Simulation summary

crystal	symmetry	case	method	remark	result
NiSi	Pnma	interstitial Rh	RPBE on r²SCAN geometries	not checked against measurements; it pushes an atom of Ni off its site	solution energy of Rh relative to bulk Rh 0.03 eV
hexagonal Ta5N6	P6_3/mcm, hexagonal	interstitial Nb atom (Nb_i)	optB86b-vdW on r²SCAN geometries	not checked against measurements	solution energy of Nb relative to bulk Nb 1.16 eV
hydrogenated silicon-rich silicon nitride (SRN, a-SiN:H, H atomic fraction 13%) represented by Si52N56H16	-	one triplet O2 molecule, most favorable site in one cell, center to nearest glass atom 2.36 Å before insertion, shortest contact after insertion 2.46 Å for O–H	r²SCAN+rVV10	not checked against measurements; the glass is a bond-switching model; the search can miss sites where the gas takes an electron or reacts	ΔE_sol (free gas → dissolved state, negative if exothermic) -0.25 eV; ΔZPE of dissolution 0.02 eV
cubic AuAl2 (purple gold)	Fm-3m, cubic	Ta dopant on an Au site (TaAu)	PBEsol on r²SCAN geometries	not checked against measurements	solution energy of Ta relative to bulk Ta and bulk Au 4.27 eV
an extra Be atom in porous organosilicate glass (SiCOH) with two methyl groups to three Si	-	charge +2, Fermi level at mid-gap, mean over cells' lowest sites	r2SCAN	not checked against measurements; the glass is a bond-switching model	solution energy referenced to bulk Be 2.06 eV; E_sol vs. isolated Be atom -1.74 eV
Pt-atom interstitial in amorphous SiCN:H film material with hydrogen concentration of 39 at.%	-	charge q = +1, E_F − E_VBM = E_g/2, mean of the per-cell minimum-energy sites	r2SCAN	not checked against measurements; the glass is a bond-switching model	solution energy referenced to bulk Pt 2.43 eV; E_sol vs. isolated Pt atom -3.24 eV
Zn interstitial in a-Cu50Zr50	-	relaxed from the largest voids, site-averaged	r2SCAN	not checked against measurements; a learned potential made the glass	solution energy referenced to bulk Zn -0.08 eV
NiSi2	Fm-3m	interstitial Rh	r2SCAN	not checked against measurements; it pushes an atom of Ni off its site	solution energy of Rh relative to bulk Rh 0.20 eV
ordinary-density a-SiO2 constructed with a bond-switching algorithm	-	one HCl molecule, most favorable site in one cell, center to nearest glass atom 2.74 Å before insertion, shortest contact after insertion 1.74 Å for H–O	r²SCAN+rVV10	not checked against measurements; the glass is a bond-switching model	ΔE_sol (free gas → dissolved state, negative if exothermic) -0.38 eV; ΔZPE of dissolution 0.06 eV
hexagonal NbSi2 (niobium disilicide)	P6_222, hexagonal	bound C–vacancy pair, with the vacancy on the Nb site,, C coordinated by 4 Si, vacancy formation energy included, referenced to diamond and elemental Nb	r2SCAN	not checked against measurements	solution energy without ZPE correction 5.69 eV
cubic Al3Sc (scandium trialuminide)	Pm-3m, cubic	Bi dopant on a Sc site (BiSc)	PBEsol on r²SCAN geometries	not checked against measurements	solution energy of Bi relative to bulk Bi and bulk Sc 4.58 eV
tetragonal RuO2 (ruthenium(IV) oxide)	P4_2/mnm, tetragonal	bound Ar–vacancy pair, with the vacancy on the Ru site,, Ar coordinated by 6 O, vacancy formation energy included, Ar referenced to Ar gas and removed Ru to elemental Ru	RPBE on rescaled r²SCAN geometries	not checked against measurements; run without spin, though r2SCAN would give the crystal moments	solution energy without ZPE correction 6.44 eV; ΔE_sol (with r2SCAN ZPE correction) 6.49 eV
amorphous GeSe	-	one He atom, at one cell's lowest site, centred 3.56 Å from the nearest atom of the undisturbed glass, closest contact He to Se 3.56 Å	r²SCAN+rVV10	not checked against measurements; a learned potential made the glass	ΔE_sol (free gas → dissolved state, negative if exothermic) -0.03 eV; ΔZPE of dissolution 0.02 eV
Mo interstitial in a-Al3O3N	-	charge q = +1, E_F − E_VBM = E_g/2, mean of the per-cell minimum-energy sites	r2SCAN	not checked against measurements; a learned potential made the glass	solution energy referenced to bulk Mo 3.40 eV; E_sol vs. isolated Mo atom -2.21 eV
GeO2 with an amorphous structure	-	one HF molecule, most favorable site in one cell, center to nearest glass atom 2.54 Å before insertion, shortest contact after insertion 1.59 Å for H–O	rev-vdW-DF2 on r²SCAN+rVV10 geometries	not checked against measurements; a learned potential made the glass	ΔE_sol (free gas → dissolved state, negative if exothermic) -0.51 eV
cubic TiN (titanium mononitride)	Fm-3m, cubic	Sb dopant on a Ti site (SbTi), element-rich limits at μ_i = μ_i(pure element) or where a vacancy formation energy reaches zero, other compounds neglected	r2SCAN	not checked against measurements	heat of solution of bulk antimony at the Ti-rich limit 7.54 eV; heat of solution of bulk antimony at the N-rich limit 5.32 eV